Simulation summary

We ran hybrid DFT (HSE06) on MgSm2Y [P4mm, #99] (remark: without LO-TO splitting) and found that its ω_max(Γ) is 199 cm-1.

When Hg5Te7Zn2 [I-4m2, #119] is calculated with DFT (r2SCAN) (remark: without LO-TO splitting), the ω_max(Γ) is 174 cm-1.

We ran GFN1-xTB (tight binding) on OS8W3 [Cmmm, #65] (at 2 GPa) (remark: without LO-TO splitting) and found that its ω_max(Γ) is 618 cm-1.

We ran PET-OMat-S (machine-learned potential) on FeO6PbSrTa [F-43m, #216] (remark: not the ground state; without LO-TO splitting) and found that its ω_max(Γ) is 878 cm-1.

When zinc-blende CdSe [F-43m] (-1.5% uniaxial strain along [110]) is calculated with hybrid DFT (HSE06) (remark: without LO-TO splitting), the ω_max(Γ) is 165 cm-1. In experiments on unstrained CdSe (zincblende, F-43m), the zone-centre TO phonon is 169 cm⁻¹ (300 K).

When CsI2Li [P4/nmm, #129] (+3% uniaxial strain along [001]) is calculated with DFT (r2SCAN) (remark: without LO-TO splitting), the ω_max(Γ) is 305 cm-1.

When Cs2PbSSe3Zn2 [Cm, #8] is calculated with DFT-PBEsol (remark: without LO-TO splitting), the ω_max(Γ) is 243 cm-1.

We ran DFT (r2SCAN) on As4Ca3Pd [Immm, #71] (remark: without LO-TO splitting) and found that its ω_max(Γ) is 253 cm-1.

When Sc3In2GaN6 [P-3m1] is calculated with PET-OMAD-S (machine-learned potential) (remark: without LO-TO splitting), the ω_max(Γ) is 618 cm-1.

We ran DFT-PBEsol on YCuSnS3 [P21/m] (remark: without LO-TO splitting) and found that its ω_max(Γ) is 302 cm-1.

We ran DFT (r2SCAN) on As2NaO7Y [C2, #5] (+1% uniaxial strain along [100]) (remark: without LO-TO splitting) and found that its ω_max(Γ) is 914 cm-1.

We ran DFT (r2SCAN) on CaGaRh2Si [I4mm, #107] (at 15 GPa) (remark: without LO-TO splitting) and found that its ω_max(Γ) is 429 cm-1.